Calculated properties

Task: estimate the r2SCAN with half a core hole result for an O atom (of a hydroxyl; neighbours Zn at 2.02 Å (which has 4 O), In at 2.15 Å (6 O), In at 2.46 Å (6 O); H at 0.969 Å; 0.97 Å from the defect) at interstitial H (charge +1; as a hydroxyl; nearest metals Zn at 2.4 Å, In at 2.6 Å, In at 2.7 Å, In at 2.8 Å and In at 2.8 Å) in melt-quenched amorphous InGaZnO₄ (quench rate 3 K/ps) (1 eV line broadening, absolute energy scale set by the measured peak of ZnO) (remark: such values missed their lab check; a learned potential made the glass).
Answer: onset of the O K-edge absorption (where the cross-section reaches 0.25 Mb) 533.52 eV, centroid of the O K-edge absorption (over 528 to 548 eV) 540.05 eV, peak energy of the O K-edge absorption (1st of 2 peaks) 536.0 eV and peak energy of the O K-edge absorption (2nd of 2 peaks) 541.2 eV

Task: estimate the r2SCAN with half a core hole result for an O atom (neighbours Ga at 1.83 Å (which has 4 O), Ga at 1.83 Å (4 O), Zn at 1.95 Å (4 O)) in amorphous Ga-Zn oxide (Ga:Zn = 1:1) (defect-free, quenched sample 5, 1 eV broadening, energy scale calibrated to ZnO's measured peak) (remark: such values missed their lab check; a learned potential made the glass).
Answer: onset of the O K-edge absorption (where the cross-section reaches 0.25 Mb) 533.01 eV, centroid of the O K-edge absorption (over 528 to 548 eV) 539.23 eV, peak energy of the O K-edge absorption (1st of 2 peaks) 537.3 eV and peak energy of the O K-edge absorption (2nd of 2 peaks) 544.8 eV

Q: What does r2SCAN with a full core hole give for an O atom (neighbours Zn at 1.92 Å (which has 4 O), Zn at 2.01 Å (4 O), Zn at 2.03 Å (4 O), Zn at 2.18 Å (5 O)) in amorphous In-Zn oxide (In:Zn = 1:5) (defect-free, quenched sample 5, 1 eV broadening, energy scale calibrated to ZnO's measured peak) (remark: such values missed their lab check; a learned potential made the glass)?
A: The onset of the O K-edge absorption (where the cross-section reaches 0.25 Mb) is 531.53 eV, the centroid of the O K-edge absorption (over 528 to 548 eV) is 538.55 eV, the peak energy of the O K-edge absorption (1st of 4 peaks) is 535.0 eV, the peak energy of the O K-edge absorption (2nd of 4 peaks) is 537.5 eV, the peak energy of the O K-edge absorption (3rd of 4 peaks) is 542.4 eV and the peak energy of the O K-edge absorption (4th of 4 peaks) is 545.5 eV.

Task: estimate the LAK with a full core hole on r2SCAN geometries result for an O atom (of a hydroxyl; neighbours Ga at 1.91 Å (which has 4 O), Zn at 2.23 Å (5 O), In at 2.30 Å (6 O); H at 1.012 Å; 1.01 Å from the defect) at interstitial H (charge +1; as a hydroxyl; nearest metals Ga at 2.2 Å, Zn at 2.4 Å, Zn at 2.6 Å, Ga at 2.9 Å and In at 2.9 Å) in non-crystalline In–Ga–Zn oxide with [In]:[Ga]:[Zn] = 2:1:3 (1 eV line broadening, absolute energy scale set by the measured peak of ZnO) (remark: such values missed their lab check; a learned potential made the glass).
Answer: onset of the O K-edge absorption (where the cross-section reaches 0.25 Mb) 533.63 eV, centroid of the O K-edge absorption (over 528 to 548 eV) 539.54 eV, peak energy of the O K-edge absorption (1st of 3 peaks) 536.6 eV, peak energy of the O K-edge absorption (2nd of 3 peaks) 539.2 eV and peak energy of the O K-edge absorption (3rd of 3 peaks) 545.6 eV

Q: What does r2SCAN with half a core hole give for an O atom (neighbours Ga at 1.86 Å (which has 4 O), Ga at 1.93 Å (5 O), In at 2.06 Å (5 O); 3.76 Å from the defect) at an O vacancy (charge 0; the missing O was bonded to 3 Ga; nearest metals Ga at 1.5 Å, Ga at 1.6 Å, Ga at 2.3 Å, In at 3.5 Å and Ga at 3.7 Å) in amorphous In-Ga oxide (In:Ga = 1:5) (1 eV broadening, energy scale calibrated to ZnO's measured peak) (remark: such values missed their lab check; a learned potential made the glass)?
A: The onset of the O K-edge absorption (where the cross-section reaches 0.25 Mb) is 532.33 eV, the centroid of the O K-edge absorption (over 528 to 548 eV) is 538.96 eV, the peak energy of the O K-edge absorption (1st of 2 peaks) is 536.1 eV and the peak energy of the O K-edge absorption (2nd of 2 peaks) is 540.9 eV.

Q: What does r2SCAN with half a core hole give for an O atom (neighbours Ga at 1.85 Å (which has 4 O), Ga at 1.88 Å (4 O), Zn at 1.96 Å (4 O); 3.54 Å from the defect) at an O vacancy (charge 0; the missing O was bonded to 1 Ga and 3 Zn; nearest metals Zn at 1.2 Å, Ga at 1.4 Å, Zn at 3.0 Å, Zn at 3.2 Å and Ga at 3.2 Å) in non-crystalline In–Ga–Zn oxide with [In]:[Ga]:[Zn] = 1:3:2 (1 eV line broadening, absolute energy scale set by the measured peak of ZnO) (remark: such values missed their lab check; a learned potential made the glass; includes a lasting rearrangement of the glass)?
A: The onset of the O K-edge absorption (where the cross-section reaches 0.25 Mb) is 532.98 eV, the centroid of the O K-edge absorption (over 528 to 548 eV) is 539.08 eV, the peak energy of the O K-edge absorption (1st of 4 peaks) is 536.1 eV, the peak energy of the O K-edge absorption (2nd of 4 peaks) is 538.8 eV, the peak energy of the O K-edge absorption (3rd of 4 peaks) is 542.6 eV and the peak energy of the O K-edge absorption (4th of 4 peaks) is 544.6 eV.

Task: estimate the r2SCAN with half a core hole result for the mean spectrum of 8 random O atoms in amorphous Ga2O3 (defect-free, quenched sample 7, 1 eV broadening, energy scale calibrated to ZnO's measured peak) (remark: such values missed their lab check; a learned potential made the glass).
Answer: onset of the O K-edge absorption (where the cross-section reaches 0.25 Mb) 532.72 eV, centroid of the O K-edge absorption (over 528 to 548 eV) 539.39 eV, peak energy of the O K-edge absorption (1st of 2 peaks) 535.2 eV and peak energy of the O K-edge absorption (2nd of 2 peaks) 538.8 eV

Task: estimate the LAK with a full core hole on r2SCAN geometries result for the O atom (of those within 4 Å) whose 1s level changes most at an O vacancy (charge +2) in amorphous In-Ga oxide (In:Ga = 1:2) (remark: such values missed their lab check; a learned potential made the glass; some sites include a lasting rearrangement of the glass).
Answer: onset of the O K-edge absorption (where the cross-section reaches 0.25 Mb, with 1 eV broadening, calibrated to ZnO's measured peak, mean over the 6 sites where it's bonded to 2 In and 2 Ga) 532.25 eV, onset of the O K-edge absorption (where the cross-section reaches 0.25 Mb, with 1 eV broadening, calibrated to ZnO's measured peak, mean over the 16 sites where it's bonded to 1 In and 2 Ga) 532.22 eV, centroid of the O K-edge absorption (over 528 to 548 eV, with 1 eV broadening, calibrated to ZnO's measured peak, mean over 37 sites) 538.60 eV, centroid of the O K-edge absorption (over 528 to 548 eV, with 1 eV broadening, calibrated to ZnO's measured peak, lowest of 37 sites) 538.03 eV, centroid of the O K-edge absorption (over 528 to 548 eV, with 1 eV broadening, calibrated to ZnO's measured peak, highest of 37 sites) 539.15 eV and scatter (1σ) of the centroid of the O K-edge absorption (over 37 sites) 0.29 eV